First-principles data

ScRuNiSi2 [I-4m2, no. 119]
functional: HSE12s
density of states within about 0.2 eV of the Fermi level: 0.312 states/eV per atom